Formula  Space group  System  Functional  Remark  Highest Γ-point phonon frequency [cm-1]
Pb2Ti2O5  Pmmm, no. 47  -  MACE-MPA-0 (machine-learned potential)  without LO-TO splitting  509
Ni2W2Si3Ge  P4mm, no. 99  -  PBEsol  without LO-TO splitting  332
Zn3N2  R-3c, no. 167  -  PBEsol  without LO-TO splitting  531
AuIF6  Fm-3m, no. 225  -  PET-MAD-S 1.6 (machine-learned potential)  without LO-TO splitting  444
InAlO3  R3c, no. 161  -1% biaxial strain in the (10-10) plane  r2SCAN  without LO-TO splitting  712
Ba2InSnAs  P21/m  -  MACE-MPA-0 (machine-learned potential)  without LO-TO splitting  163
La2RhPt3Ge4  P-4m2, no. 115  -  PET-OMAD-S (machine-learned potential)  without LO-TO splitting  227
Al2PAs  P-4m2  -  r2SCAN  without LO-TO splitting  418
Mn2Ag3  I4/mmm, no. 139  -  MACE-MPA-0 (machine-learned potential)  not the ground state; without LO-TO splitting  180
C2N2Se  Cmce, no. 64  at 8 GPa  r2SCAN+D3(BJ)  without LO-TO splitting  2300
Sr2Cu6Sn  C2/m, no. 12  -  PET-OMat-S (machine-learned potential)  without LO-TO splitting  198
Zr2HgGa  P4/mmm, no. 123  -  PET-OMat-S (machine-learned potential)  without LO-TO splitting  207
MnCoPtAl  F-43m, no. 216  -  PBEsol  without LO-TO splitting  310
Co2NiAl4  R-3m, no. 166  -  PBEsol  without LO-TO splitting  384
B1 YN  -  -  LDA  without LO-TO splitting  197
HgZn5S4Te2  R3, no. 146  -  PBEsol  without LO-TO splitting  316